1. PtS₂/PdS₂ vdW heterojunction: r2SCAN+rVV10 with HSE06 band edges electron barrier from the lower sheet into the upper -0.190 eV
2. P63mc CdSe(10-10) on F-43m GaN(100): r2SCAN+rVV10 with HSE06 band edges valence offset (film less substrate) 0.521 eV, conduction offset (film less substrate) -1.03 eV
3. orthorhombic Ti₂HfN₂ in Immm, partner: Cu(111), face: (1 0 3): r2SCAN+rVV10 work of adhesion to Cu(111) by r2SCAN+rVV10 2.58 J/m², wetting ratio with Cu(111) by r2SCAN+rVV10 0.69, energy of the interface with Cu(111) by r2SCAN+rVV10 1.36 J/m²
4. ilmenite-type CaSnO₃(101̄4)/orthorhombic BaTiO₃(010) junction: r2SCAN+rVV10 work of separation 1.67 J/m², shortest distance across 2.00 Å, interface dipole 0.207 eV